## Pt6ZnSb in Fm-3m, neutral Pt vacancy, 32-atom cell, from the pure elements
HSE06 hybrid DFT results
remark: doubtful: it includes the strain energy of another functional's geometry
formation energy: 0.8 eV